DFT results

SG4 gives the V_In^{0} defect (site 1 of 4) in orthorhombic As5Ga2In4P in Pmm2 (24-atom supercell) a calculated E_LUMO − E_HOMO of 0.000 eV.